## LaTiP2O8 (C2), nitrogen replacing oxygen (NO) (site 4 of 4), 1 out of 32
r2SCAN meta-GGA results
net spin moment of the cell: 3 μB
largest spin moment on one atom: 0.743 μB

## K2PbSnAs2 (P3m1), neutral arsenic-on-tin antisite (AsSn), 24-atom simulation cell
WC results
remark: doubtful
net spin moment of the cell: 0.086 μB
largest spin moment on one atom: 0.011 μB

## langasite-type Sr3Fe3Si2NbO14, gallium replacing silicon (GaSi), 1 out of 6
r2SCAN0 results
remark: not the ground state
net spin moment of the cell: 44 μB
largest spin moment on one atom: 4.235 μB

## beta-gallium monosulfide, rhenium replacing gallium (ReGa), 1 out of 16
HSE06+D3(BJ) results
remark: doubtful: the moment doesn't fit the electron count, so bands are partly filled on this k-mesh
net spin moment of the cell: 1.5 μB
largest spin moment on one atom: 1.169 μB

## Fr2CdSe2 (Ibam), gallium replacing cadmium (GaCd), 1 out of 6
DFT (PBEsol) results
remark: doubtful: the moment doesn't fit the electron count, so bands are partly filled on this k-mesh
net spin moment of the cell: 0.810 μB
largest spin moment on one atom: 0.163 μB

## cubic zinc(II) sulfide, cobalt replacing zinc (CoZn), 25% Co substitution
r2SCAN+rVV10 results
net spin moment of the cell: 3 μB
largest spin moment on one atom: 2.418 μB

## Ga6N2P3As (P3m1), neutral vacant phosphorus site (VP) (site 1 of 3), 36-atom simulation cell
DFT-LDA results
remark: doubtful
net spin moment of the cell: 0.000 μB
largest spin moment on one atom: 0.000 μB

## MgZn4S4Te (R3m), Sb substituting for S (site 3 of 4), 1 in 16
GAM results
remark: doubtful
net spin moment of the cell: 0.108 μB
largest spin moment on one atom: 0.025 μB

## ScAgV2O7 (C2), W substituting for V, 1 in 6
r2SCAN meta-GGA results
net spin moment of the cell: 1 μB
largest spin moment on one atom: 0.657 μB

## palmierite-type strontium orthovanadate, tin replacing vanadium (Sn_V), 25% Sn substitution
LDA+U results
net spin moment of the cell: 1 μB

## Ag2ZnI4 (Pmn21), Fe substituting for Zn, 1 in 4
PBEsol+U results
net spin moment of the cell: 3.999 μB
largest spin moment on one atom: 3.690 μB

## LiScSi2O6 pyroxene (C2/c), phosphorus replacing oxygen (PO) (4-fold site), 1 out of 24
r2SCAN meta-GGA results
net spin moment of the cell: 1 μB
largest spin moment on one atom: 0.381 μB

## SrPbHf2O6 (Amm2), Au substituting for Pb, 1 in 4
r2SCAN meta-GGA results
net spin moment of the cell: 1 μB
largest spin moment on one atom: 0.513 μB

## MoFeRh14 (P4/mmm), neutral iron-on-rhodium antisite (FeRh) (site 4 of 5), 32-atom simulation cell
optPBE-vdW results
remark: doubtful
net spin moment of the cell: 8.117 μB

## 3R β-CuCNS, germanium replacing nitrogen (GeN), 1 out of 13
r2SCAN+rVV10 results
net spin moment of the cell: 1 μB
largest spin moment on one atom: 0.114 μB

## SiC2N4 (Pn-3m), gallium replacing carbon (GaC), 1 out of 16
r2SCAN meta-GGA results
net spin moment of the cell: 1 μB
largest spin moment on one atom: 0.279 μB